Simulation summary

With r²SCANh, we obtain for Hg₈Zn₃FeTe₁₂ (#1) a maximum local magnetic moment of 3.47 Bohr magnetons, a μ_0M of 0.00 T and a ferromagnetic stabilization energy relative to the lowest competing magnetic order of -6 meV per magnetic atom.

With the study of a defect (r²SCAN+rVV10, along one configuration coordinate), we obtain for Cr on In's site in zinc-blende InP (F-43m) a FWHM of the defect emission band at room temperature of 0.28 eV and a Huang-Rhys factor of the defect of 8.4.

Calculations on Y16Si31P (Fmm2) with PBEsol yield a cell volume per atom of 18.7 Å³/atom.

Calculations on Sr₃SeO₆ (#148) with r2SCAN yield a theoretical E_g of 3.57 eV.

With r²SCAN+rVV10, we obtain for Er₂NBr₂ (#164) a formation energy from the elements of -2.02 eV atom⁻¹.

With r2SCAN, we obtain for the (40-1) surface plane of Nb₄Ru (#12) a surface energy γ of 2.40 J/m2.

With r2SCAN, we obtain for the (001) surface of Ta2V2C3 (C2/m) a work function φ of 3.77 eV.

Calculations on CeRhSb (#62) with r²SCAN+rVV10 yield a formation energy from the elements of -1.07 eV atom⁻¹.

Calculations on Pu₂Ir₃Ga (#166) with r2SCAN (remark: the magnetic order is undecided) yield a maximum local magnetic moment of 4.78 Bohr magnetons, a μ_0M of 1.07 T and a magnitude of the spin polarization at the Fermi level of 75 %.

Calculations on the (011) surface plane of Nb₂O₂(Se₂O₅)(SeO₃)₂ (#7) with r²SCAN+rVV10 yield a surface energy γ of 0.63 J/m2.

Calculations on the (201) surface of Sc4As3Te (Cmmm) with r²SCAN+rVV10 yield a surface energy γ of 0.77 J/m2.

Calculations on a neutral Sn vacancy in YPt2Sn (P63/mmc) with r2SCAN yield a net magnetic moment of the vacancy supercell relative to the pristine supercell of 0.00 Bohr magnetons.

Calculations on Cu2ZnGeTeS3 (Cm) with r²SCAN+rVV10 yield a shear modulus of elasticity of 33 GPa and a Young's modulus of elasticity of 87 GPa.

Calculations on the (310) surface of NaSn4Se5 (I4/m) with r²SCAN+rVV10 yield a work function φ of 4.53 eV.

Calculations on ordered Ga₀.₅Al₀.₅N (#33) with G0W0 with spin-orbit coupling yield a theoretical E_g of 4.94 eV.

Calculations on Ru₂Si (#62) with r2SCAN yield a formation energy from the elements of -0.40 eV atom⁻¹.

With r²SCAN+rVV10, we obtain for Sr₂HgZn₂(PO₄)₂(TeO₃)₂ (#14) a cell volume per atom of 14.3 Å³/atom.

With r2SCAN, we obtain for monoclinic Y₂MoO₆ a density of 5.35 g/cm3, an E_hull (compound itself excluded from the hull) of -42 meV atom⁻¹ and an atomisation energy per atom of 6.64 eV atom⁻¹.

With HSE06, we obtain for ordered In₀.₅Al₀.₅Sb (#122) a theoretical lowest direct bandgap of 1.24 eV and a theoretical electronic band gap E_g with SOC included of 1.01 eV.

Calculations on the (11-21) surface plane of Sc₂NbB₆ (#191) with r2SCAN yield a work function φ of 4.02 eV.

With r²SCANh, we obtain for Cu₂₄P₈TeSe₁₆S₁₅ (#1) a theoretical E_g of 1.54 eV.

With r²SCAN+rVV10, against HSE06's band edges, we obtain for interstitial Fe in β-GaS (P63/mmc) an E_C − E_D of 0.78 eV, an acceptor transition level relative to the valence band maximum of 1.62 eV and an energy separation between the deepest defect level and the nearest band edge of 0.89 eV.

Calculations on Ta₄Nb₃Co₆ (#166) with r2SCAN yield a shear modulus of elasticity of 93 GPa and a Young's modulus of elasticity of 240 GPa.

Calculations on ZrVIr (#38) with r2SCAN yield a density of 11.18 g/cm3, an E_hull (compound itself excluded from the hull) of 77 meV atom⁻¹, an atomisation energy per atom of 6.50 eV atom⁻¹ and an electronic DOS g(E_F) of 0.59 per eV per atom.